Computed values

Task: estimate the PBEsol result for rosiaite (PbSb$_2$O$_6$).
Answer: theoretical lowest direct bandgap 2.315 eV

Experiment gives unstrained ZnO (wurtzite, P63mc) a band gap of 3.2 eV.
Task: estimate the GW (G0W0 from LDA) result for ZnO (+1% axial strain in the [11$\bar{2}$0] direction).
Answer: theoretical lowest direct bandgap 2.378 eV

Q: What does PBEsol give for HfZrO$_4$ (space group Cmmm, orthorhombic)?
A: The theoretical lowest direct bandgap is 3.614 eV.

Task: estimate the HSE06@PBE result for Ag$_2$TaNbO$_6$ (space group R3, rhombohedral).
Answer: theoretical lowest direct bandgap 3.729 eV

Task: estimate the HSE06@PBE result for ZrGe$_2$SiO$_8$ (space group C2, monoclinic).
Answer: theoretical lowest direct bandgap 6.319 eV

Experiment gives unstrained Sb2Se3 (orthorhombic, Pnma) a smallest direct gap of 1.17 eV (298 K).
Q: What does PBE+D3(BJ) give for Sb$_2$Se$_3$ (space group Pnma, orthorhombic) (biaxial ε$_∥$ = +1.5%, (100) plane)?
A: The theoretical lowest direct bandgap is 0.836 eV.

Task: estimate the PBEsol0 result for Cd$_2$SnGeO$_6$ (space group R3, rhombohedral).
Answer: theoretical lowest direct bandgap 3.222 eV

Task: estimate the LDA result for Sc$_3$InN$_4$ (space group Cmmm, orthorhombic) (-2% axial strain in the [001] direction).
Answer: theoretical lowest direct bandgap 0.614 eV